DFT results

* tetragonal NiCu$_{2}$Au in P4/mmm, #123: r2SCAN (remark: the magnetic order is undecided) maximum local moment m$_{max}$ 0.10 Bohr magnetons, spontaneous magnetization 0.02 T, modulus of the electron spin polarization P(E$_{F}$) 12 %, min(E$_{non}$-FM) − E$_{FM}$ 0.0 meV per magnetic atom
* orthorhombic WO$_{3}$ in Cmcm, #63: r2SCAN ΔE$_{f}$ -2.23 eV atom⁻¹; vs measured: WO3 (yellow, P21/c): formation enthalpy -840 kJ/mol (298 K)